DFT results

formula & space group & method & total magnetic moment per atom [μB per atom] \\
\hline
HfAs$_2$O$_7$ & P2$_1$/c, monoclinic & HSE06 hybrid DFT & 0.0 \\
MgCdZn2Te4 & Cm & r²SCAN+rVV10 & 0.0 \\
LiAlSiS$_4$ & Pc, monoclinic & r²SCAN+rVV10 & 0.0 \\
SrCu$_9$Zn$_4$ & I4/mcm, tetragonal & r2SCAN meta-GGA & 0.0 \\
Nb$_2$Se$_9$ & P-1, triclinic & r²SCAN+rVV10 & 0.0 \\
W$_5$Cu$_2$Al$_{13}$ & I4/m, tetragonal & r2SCAN meta-GGA & 0.0 \\
MoTe & P63/m & r²SCAN+rVV10 & 0.0 \\
AgSi$_2$P$_3$ & Cmc2$_1$, orthorhombic & r2SCAN meta-GGA & 0.0 \\